Relaxed structures from a DFT study of Bi on As's site in Al2SbAs (P-4m2)

They can include metastable forms and reference structures, such as a clean host or a free molecule. Learned potentials proposed many of the starting structures, and made any amorphous part.

A periodic cell (Al24As11BiSb12), relaxed in r2SCAN+rVV10:
48
Lattice="-4.1789 -8.3578 -5.9181 4.1789 -8.3578 5.9181 -8.3578 4.1789 5.9181" pbc="T T T"
As -6.331 -6.285 -2.978
Al -2.107 -12.555 -1.63
Al -6.266 -8.361 -1.603
Al -6.257 -4.196 -1.635
Al -2.08 -8.528 -1.484
Al -2.087 -4.014 -1.486
Sb -4.176 -12.537 0
Sb -8.352 -8.356 0
Sb -4.205 -8.374 0.04
Sb -8.334 -4.211 -0.041
Sb -4.212 -4.156 0.035
Al -0.174 -14.632 1.472
Al -8.173 -2.092 1.484
Al -4.203 -10.463 1.614
Al -0.004 -10.468 1.607
Al -8.338 -6.269 1.595
Al -4.165 -6.263 1.601
Al -0.001 -6.262 1.586
Al -4.153 -2.073 1.617
Al 0.021 -2.068 1.617
As -2.073 -6.255 2.95
As -6.287 -10.46 2.965
As -2.097 -10.452 2.952
As 2.078 -10.408 2.951
As -10.428 -6.31 2.951
As -6.255 -6.274 2.961
Bi -10.445 -2.093 2.954
As -6.21 -2.078 2.983
As -2.065 -2.089 2.965
Al -6.28 -12.537 4.32
Al -6.27 -8.37 4.312
Al -2.074 -8.347 4.288
Al 2.066 -8.341 4.288
Al -6.263 -4.185 4.314
Al -2.084 -4.176 4.32
Al -6.27 0.015 4.324
Sb -0.002 -8.361 5.914
Sb 4.147 -8.392 5.877
Sb -8.384 -8.332 5.875
Sb -4.155 -8.332 5.876
Sb -4.175 -4.183 5.916
Sb -8.318 -4.199 5.958
Sb -8.325 0.029 5.959
Al -4.193 -6.271 7.51
Al -0.053 -6.272 7.503
Al -4.184 -2.092 7.503
As -2.118 -6.265 8.878
As -6.272 -2.09 8.857

A periodic cell (Al24As11BiSb12, charge +2), relaxed in r2SCAN+rVV10:
48
Lattice="-4.1789 -8.3578 -5.9181 4.1789 -8.3578 5.9181 -8.3578 4.1789 5.9181" pbc="T T T"
As -6.354 -6.28 -2.986
Al -6.274 -4.19 -1.653
Al -2.119 -12.554 -1.631
Al -6.286 -8.36 -1.621
Al -2.092 -8.547 -1.452
Al -2.097 -4 -1.442
Sb -8.349 -8.351 0.004
Sb -4.23 -8.362 0.014
Sb -8.332 -4.201 -0.04
Sb -4.242 -4.158 0.016
Al -0.196 -14.635 1.505
Al -8.142 -2.089 1.519
Al -4.217 -10.462 1.626
Al -0.021 -10.475 1.646
Al -8.321 -6.26 1.617
Al -4.172 -6.26 1.624
Al 0.003 -6.259 1.622
Al -4.154 -2.066 1.633
Al 0.008 -2.056 1.643
As -2.117 -10.44 2.945
As 2.077 -10.423 2.943
As -10.426 -6.293 2.93
As -2.079 -6.252 2.942
Bi -10.444 -2.08 2.935
As -6.288 -10.449 2.981
As -6.252 -6.265 2.974
As -6.197 -2.068 3.009
As -2.073 -2.093 2.958
Al -6.27 -12.523 4.323
Al -6.257 -8.361 4.314
Al -2.087 -8.337 4.279
Al 2.055 -8.34 4.298
Al -6.242 -4.179 4.316
Al -2.095 -4.176 4.308
Al -6.256 0.03 4.328
Sb -0.021 -8.365 5.894
Sb -8.384 -8.319 5.851
Sb -4.156 -8.32 5.885
Sb -8.313 -4.192 5.935
Sb -4.168 -4.181 5.919
Sb -0.011 -4.174 5.895
Sb -8.317 0.025 5.949
Al -4.179 -6.263 7.545
Al -0.068 -6.269 7.511
Al -4.171 -2.085 7.527
As -2.116 -6.255 8.896
As -6.266 -2.094 8.851
Sb -4.209 -4.216 11.776

A periodic cell (Al24As11BiSb12, charge +1, atomic moments summing to 0.5 μB), relaxed in r2SCAN+rVV10:
48
Lattice="-4.1789 -8.3578 -5.9181 4.1789 -8.3578 5.9181 -8.3578 4.1789 5.9181" pbc="T T T"
As -6.339 -6.286 -2.981
Al -2.112 -12.555 -1.631
Al -6.271 -8.364 -1.61
Al -6.261 -4.197 -1.643
Al -2.086 -8.537 -1.473
Al -2.092 -4.004 -1.468
Sb -8.35 -8.356 -0.002
Sb -4.213 -8.371 0.029
Sb -8.331 -4.209 -0.046
Sb -4.222 -4.16 0.026
Al -0.184 -14.635 1.486
Al -8.159 -2.094 1.494
Al -4.207 -10.466 1.622
Al -0.012 -10.472 1.627
Al -8.329 -6.268 1.599
Al -4.165 -6.264 1.612
Al 0.001 -6.262 1.604
Al -4.151 -2.073 1.626
Al 0.015 -2.066 1.631
As -2.104 -10.449 2.95
As 2.08 -10.413 2.944
As -10.425 -6.304 2.939
As -2.074 -6.256 2.947
Bi -10.445 -2.085 2.941
As -6.289 -10.458 2.967
As -6.254 -6.273 2.961
As -6.205 -2.077 2.99
As -2.066 -2.094 2.963
Al -6.273 -12.533 4.317
Al -6.261 -8.369 4.307
Al -2.075 -8.345 4.286
Al 2.06 -8.34 4.291
Al -6.252 -4.185 4.309
Al -2.084 -4.179 4.316
Al -6.262 0.019 4.321
Sb -0.007 -8.365 5.908
Sb -8.381 -8.326 5.86
Sb -4.154 -8.33 5.875
Sb -8.316 -4.197 5.942
Sb -4.172 -4.185 5.914
Sb 0.001 -4.18 5.91
Sb -8.32 0.024 5.95
Al -4.187 -6.27 7.52
Al -0.058 -6.273 7.51
Al -4.179 -2.091 7.51
As -2.119 -6.263 8.883
As -6.268 -2.093 8.852
Sb -4.21 -4.219 11.782

A periodic cell (Al48As23BiSb24), relaxed in r2SCAN+rVV10:
96
Lattice="0 8.3578 11.8363 8.3578 -12.5367 0 8.3578 12.5367 0" pbc="T T T"
Sb 4.18 -4.184 -0.001
Sb 12.537 -4.174 0
Sb 8.359 0.004 0
Al 8.177 -10.443 1.49
Al 4.36 2.092 1.489
Al 8.351 -6.26 1.593
Al 4.184 -2.099 1.602
Al 8.359 -2.084 1.592
Al 12.537 -2.081 1.594
Al 8.391 2.093 1.592
Al 12.502 2.092 1.592
Al 4.184 6.275 1.595
Al 8.356 6.262 1.586
Al 12.536 6.258 1.587
Al 8.353 10.438 1.599
As 10.445 -6.186 2.947
As 10.445 6.239 2.947
As 6.264 -6.262 2.956
As 6.272 -2.093 2.961
As 10.447 -2.061 2.956
Bi 2.09 2.091 2.959
As 6.334 2.09 2.967
As 10.446 2.089 2.967
As 14.559 2.09 2.966
As 6.271 6.274 2.956
As 6.266 10.443 2.962
As 10.445 10.368 2.954
Al 6.267 -4.179 4.33
Al 10.444 -4.128 4.327
Al 6.271 -0.006 4.322
Al 10.446 0.01 4.33
Al 14.62 -0.005 4.322
Al 6.271 4.188 4.317
Al 10.447 4.169 4.32
Al 14.622 4.188 4.316
Al 10.444 8.304 4.323
Al 6.268 8.357 4.331
Al 2.089 4.373 4.418
Al 10.447 12.35 4.427
Sb 8.357 -4.175 5.925
Sb 8.357 -0.002 5.922
Sb 12.536 0 5.923
Sb 4.204 4.212 5.943
Sb 8.36 4.175 5.91
Sb 12.536 4.172 5.91
Sb 16.69 4.21 5.941
Sb 4.176 8.362 5.922
Sb 8.359 8.354 5.923
Sb 12.533 8.351 5.92
Sb 4.207 -0.024 5.952
Sb 8.329 12.512 5.951
Al 8.339 -6.253 7.538
Al 8.353 -2.089 7.52
Al 4.162 2.1 7.502
Al 8.357 2.092 7.51
Al 12.537 2.092 7.513
Al 4.196 6.286 7.539
Al 8.366 6.259 7.507
Al 12.528 6.258 7.506
Al 4.182 10.448 7.519
Al 8.339 10.43 7.54
Al 12.553 10.429 7.537
Al 8.373 14.635 7.502
As 6.276 -2.101 8.896
As 10.446 -2.091 8.876
As 6.254 2.105 8.853
As 10.445 2.09 8.877
As 2.088 6.277 8.88
As 6.291 6.265 8.875
As 10.447 6.267 8.876
As 14.602 6.265 8.876
As 6.257 10.437 8.897
As 10.446 10.441 8.878
As 6.281 14.643 8.854
As 10.446 14.632 8.878
Al 6.252 0.021 10.21
Al 10.445 -0.005 10.235
Al 2.09 4.186 10.241
Al 6.266 4.179 10.236
Al 10.447 4.179 10.24
Al 14.622 4.179 10.237
Al 6.281 8.337 10.234
Al 14.613 8.337 10.235
Al 2.091 8.366 10.243
Al 10.445 8.354 10.242
Al 10.444 12.536 10.234
Al 6.281 12.559 10.21
Sb 8.333 0.031 11.797
Sb 8.355 4.183 11.831
Sb 4.199 8.325 11.812
Sb 16.699 8.328 11.81
Sb 12.533 8.363 11.835
Sb 8.355 12.534 11.824
Sb 12.535 12.531 11.823
Sb 4.201 12.568 11.797
Sb 8.355 16.712 11.83

A periodic cell (Al24As11BiSb12, charge +1, net moment 1 μB), relaxed in HSE06:
48
Lattice="-4.1789 -8.3578 -5.9181 4.1789 -8.3578 5.9181 -8.3578 4.1789 5.9181" pbc="T T T"
As -6.341 -6.283 -2.975
Al -2.117 -12.554 -1.623
Al -6.274 -8.365 -1.604
Al -6.263 -4.196 -1.629
Al -2.097 -8.53 -1.473
Al -2.097 -4.014 -1.464
Sb -8.35 -8.356 0
Sb -4.214 -8.372 0.028
Sb -8.334 -4.205 -0.037
Sb -4.219 -4.16 0.028
Al -0.178 -14.638 1.505
Al -8.167 -2.095 1.492
Al -4.207 -10.467 1.612
Al -0.016 -10.473 1.63
Al -8.328 -6.268 1.588
Al -4.165 -6.265 1.601
Al 0.001 -6.262 1.609
Al -4.155 -2.071 1.614
Al 0.01 -2.065 1.629
As -10.425 -6.299 2.937
As -2.078 -6.261 2.949
Bi -10.438 -2.078 2.934
As -6.287 -10.457 2.966
As -2.108 -10.45 2.954
As -6.254 -6.271 2.958
As -6.209 -2.078 2.986
As -2.073 -2.094 2.963
Al -6.265 -12.533 4.316
Al -6.252 -8.368 4.306
Al -2.08 -8.346 4.295
Al 2.058 -8.344 4.3
Al -6.241 -4.185 4.31
Al -2.086 -4.18 4.319
Al -6.254 0.017 4.322
Sb -0.011 -8.363 5.907
Sb -8.373 -8.331 5.86
Sb -4.158 -8.333 5.885
Sb -8.318 -4.194 5.927
Sb -4.169 -4.183 5.917
Sb -0.005 -4.18 5.91
Sb -8.321 0.021 5.942
Al -4.181 -6.268 7.511
Al -0.054 -6.273 7.5
Al -4.177 -2.09 7.5
As -2.114 -6.265 8.882
As -6.275 -6.242 8.861
As -6.264 -2.094 8.857
Sb -4.203 -4.212 11.781

A periodic cell (Al24As11BiSb12), relaxed in HSE06:
48
Lattice="-4.1789 -8.3578 -5.9181 4.1789 -8.3578 5.9181 -8.3578 4.1789 5.9181" pbc="T T T"
As -6.325 -6.283 -2.976
Al -2.105 -12.55 -1.626
Al -6.264 -8.361 -1.599
Al -6.258 -4.196 -1.627
Al -2.081 -8.511 -1.492
Al -2.088 -4.028 -1.493
Sb -8.35 -8.356 0
Sb -4.2 -8.376 0.036
Sb -8.334 -4.205 -0.036
Sb -4.207 -4.157 0.031
Al -0.161 -14.631 1.48
Al -8.19 -2.092 1.491
Al -4.203 -10.463 1.61
Al -0.003 -10.468 1.602
Al -8.34 -6.268 1.592
Al -4.166 -6.264 1.593
Al -0.001 -6.263 1.581
Al -4.155 -2.073 1.611
Al 0.019 -2.07 1.611
As -2.074 -6.256 2.947
As -6.287 -10.46 2.967
As -2.096 -10.453 2.953
As 2.08 -10.415 2.953
As -10.431 -6.304 2.953
As -6.256 -6.273 2.96
Bi -10.447 -2.091 2.954
As -6.215 -2.08 2.98
As -2.066 -2.088 2.964
Al -6.277 -12.537 4.325
Al -6.27 -8.369 4.316
Al -2.078 -8.347 4.293
Al 2.069 -8.346 4.293
Al -6.263 -4.184 4.319
Al -2.082 -4.177 4.321
Al -6.269 0.013 4.327
Sb -0.005 -8.358 5.912
Sb 4.15 -8.386 5.88
Sb -8.383 -8.338 5.878
Sb -4.157 -8.338 5.881
Sb -4.173 -4.182 5.914
Sb 0.002 -4.181 5.918
Sb -8.325 -4.2 5.952
Sb -8.33 0.027 5.952
Al -4.193 -6.271 7.506
Al -0.048 -6.271 7.503
Al -4.186 -2.092 7.501
As -2.117 -6.267 8.879
As -6.273 -2.091 8.862

A periodic cell (Al24As11BiSb12, charge +2), relaxed in HSE06:
48
Lattice="-4.1789 -8.3578 -5.9181 4.1789 -8.3578 5.9181 -8.3578 4.1789 5.9181" pbc="T T T"
As -6.351 -6.279 -2.981
Al -2.119 -12.552 -1.619
Al -6.286 -8.361 -1.614
Al -6.273 -4.192 -1.641
Al -2.097 -8.54 -1.453
Al -2.098 -4.002 -1.439
Sb -4.226 -8.363 0.012
Sb -8.35 -8.349 0.004
Sb -8.333 -4.197 -0.035
Sb -4.234 -4.157 0.015
Al -0.189 -14.636 1.517
Al -8.156 -2.092 1.519
Al -4.215 -10.466 1.621
Al -0.025 -10.473 1.648
Al -8.32 -6.261 1.605
Al -4.173 -6.26 1.615
Al 0.001 -6.258 1.625
Al -4.158 -2.064 1.624
Al 0.003 -2.058 1.641
As -2.118 -10.442 2.949
As -10.425 -6.288 2.93
As -2.083 -6.258 2.944
Bi -10.444 -2.069 2.926
As -6.288 -10.45 2.977
As -6.253 -6.265 2.97
As -6.204 -2.071 3.002
As -2.078 -2.092 2.958
Al -6.263 -12.523 4.323
Al -6.252 -8.361 4.312
Al -2.088 -8.34 4.289
Al 2.054 -8.34 4.306
Al -6.237 -4.18 4.317
Al -2.095 -4.177 4.31
Al -6.252 0.027 4.329
Sb -0.021 -8.361 5.896
Sb -8.375 -8.321 5.855
Sb -4.159 -8.325 5.888
Sb -8.317 -4.187 5.924
Sb -4.166 -4.18 5.923
Sb -0.014 -4.175 5.894
Sb -8.319 0.021 5.943
Al -4.176 -6.264 7.536
Al -0.064 -6.267 7.507
Al -4.172 -2.082 7.519
As -2.113 -6.256 8.896
As -6.279 -6.247 8.858
As -6.264 -2.094 8.855
Sb -4.207 -4.213 11.776

A periodic cell (Al24As11BiSb12, charge +1, net moment 1 μB), relaxed in DD-RSH-CAM:
48
Lattice="-4.1789 -8.3578 -5.9181 4.1789 -8.3578 5.9181 -8.3578 4.1789 5.9181" pbc="T T T"
As -6.341 -6.284 -2.976
Al -2.115 -12.554 -1.625
Al -6.273 -8.364 -1.606
Al -6.263 -4.197 -1.632
Al -2.093 -8.532 -1.473
Al -2.096 -4.011 -1.465
Sb -8.35 -8.356 0
Sb -4.214 -8.372 0.027
Sb -8.334 -4.206 -0.038
Sb -4.22 -4.159 0.027
Al -0.18 -14.637 1.501
Al -8.166 -2.095 1.494
Al -4.207 -10.467 1.614
Al -0.015 -10.473 1.629
Al -8.328 -6.268 1.591
Al -4.165 -6.265 1.603
Al 0.001 -6.262 1.607
Al -4.154 -2.071 1.616
Al 0.011 -2.065 1.629
As -10.425 -6.3 2.938
As -2.077 -6.26 2.948
Bi -10.44 -2.08 2.936
As -6.288 -10.458 2.967
As -2.107 -10.45 2.953
As -6.253 -6.271 2.959
As -6.207 -2.078 2.987
As -2.071 -2.094 2.963
Al -6.266 -12.533 4.317
Al -6.254 -8.368 4.306
Al -2.08 -8.346 4.293
Al 2.059 -8.343 4.298
Al -6.243 -4.185 4.31
Al -2.086 -4.18 4.317
Al -6.256 0.018 4.322
Sb -0.011 -8.363 5.906
Sb -8.374 -8.331 5.86
Sb -4.157 -8.333 5.883
Sb -8.317 -4.194 5.93
Sb -4.169 -4.183 5.917
Sb -0.004 -4.18 5.909
Sb -8.321 0.021 5.943
Al -4.183 -6.269 7.514
Al -0.055 -6.273 7.502
Al -4.178 -2.09 7.503
As -2.115 -6.264 8.883
As -6.276 -6.24 8.861
As -6.265 -2.094 8.856
Sb -4.204 -4.213 11.781

A periodic cell (Al24As11BiSb12), relaxed in DD-RSH-CAM:
48
Lattice="-4.1789 -8.3578 -5.9181 4.1789 -8.3578 5.9181 -8.3578 4.1789 5.9181" pbc="T T T"
As -6.327 -6.284 -2.976
Al -2.105 -12.551 -1.627
Al -6.264 -8.361 -1.6
Al -6.258 -4.196 -1.628
Al -2.081 -8.515 -1.49
Al -2.088 -4.024 -1.491
Sb -8.35 -8.355 0
Sb -4.201 -8.376 0.037
Sb -8.334 -4.206 -0.036
Sb -4.208 -4.156 0.032
Al -0.165 -14.631 1.478
Al -8.186 -2.092 1.49
Al -4.204 -10.463 1.611
Al -0.003 -10.469 1.603
Al -8.339 -6.268 1.593
Al -4.165 -6.264 1.594
Al -0.001 -6.263 1.582
Al -4.155 -2.073 1.612
Al 0.02 -2.069 1.612
As -2.074 -6.256 2.948
As -6.288 -10.46 2.967
As -2.097 -10.453 2.953
As 2.079 -10.414 2.952
As -10.431 -6.305 2.953
As -6.255 -6.273 2.96
Bi -10.447 -2.091 2.954
As -6.213 -2.08 2.981
As -2.066 -2.088 2.964
Al -6.277 -12.537 4.325
Al -6.27 -8.369 4.315
Al -2.078 -8.347 4.292
Al 2.069 -8.345 4.292
Al -6.263 -4.185 4.318
Al -2.082 -4.177 4.321
Al -6.269 0.013 4.327
Sb -0.005 -8.359 5.912
Sb 4.15 -8.387 5.88
Sb -8.383 -8.337 5.877
Sb -4.157 -8.337 5.881
Sb -4.173 -4.182 5.914
Sb 0.003 -4.18 5.918
Sb -8.324 -4.2 5.953
Sb -8.329 0.027 5.953
Al -4.193 -6.271 7.507
Al -0.05 -6.271 7.503
Al -4.186 -2.092 7.501
As -2.118 -6.267 8.88
As -6.273 -2.091 8.861

A periodic cell (Al24As11BiSb12, charge +2), relaxed in DD-RSH-CAM:
48
Lattice="-4.1789 -8.3578 -5.9181 4.1789 -8.3578 5.9181 -8.3578 4.1789 5.9181" pbc="T T T"
As -6.352 -6.28 -2.982
Al -2.117 -12.553 -1.622
Al -6.286 -8.361 -1.615
Al -6.273 -4.192 -1.643
Al -2.095 -8.542 -1.454
Al -2.097 -4 -1.441
Sb -4.226 -8.363 0.011
Sb -8.35 -8.349 0.003
Sb -8.332 -4.198 -0.037
Sb -4.235 -4.157 0.014
Al -0.19 -14.635 1.515
Al -8.155 -2.091 1.52
Al -4.216 -10.466 1.623
Al -0.024 -10.473 1.647
Al -8.32 -6.26 1.608
Al -4.173 -6.26 1.616
Al 0.001 -6.258 1.624
Al -4.157 -2.064 1.627
Al 0.005 -2.058 1.642
As -2.118 -10.442 2.949
As -10.425 -6.29 2.931
As -2.083 -6.257 2.943
Bi -10.445 -2.07 2.929
As -6.288 -10.45 2.978
As -6.253 -6.265 2.971
As -6.202 -2.071 3.004
As -2.077 -2.092 2.959
Al -6.265 -12.523 4.324
Al -6.253 -8.361 4.312
Al -2.088 -8.339 4.286
Al 2.054 -8.34 4.304
Al -6.239 -4.18 4.317
Al -2.094 -4.177 4.309
Al -6.254 0.027 4.328
Sb -0.021 -8.361 5.895
Sb -8.377 -8.321 5.855
Sb -4.158 -8.324 5.886
Sb -8.316 -4.188 5.926
Sb -4.166 -4.181 5.922
Sb -0.013 -4.175 5.894
Sb -8.319 0.022 5.944
Al -4.177 -6.264 7.539
Al -0.065 -6.267 7.509
Al -4.173 -2.082 7.521
As -2.114 -6.256 8.897
As -6.28 -6.245 8.859
As -6.265 -2.094 8.855
Sb -4.208 -4.214 11.776
